According to LDA, the (11-20) surface plane of rhombohedral HfTa2NbC4 (R3m) (t_film = 7.9 Å) (remark: doubtful: it includes the strain energy of another functional's geometry) has a surface energy σ of 3.88 J/m2. At the LDA level, the (101) surface of IrRh4Al5 (P4/mmm) (11.7 Å film) shows an electron work function of 4.22 eV.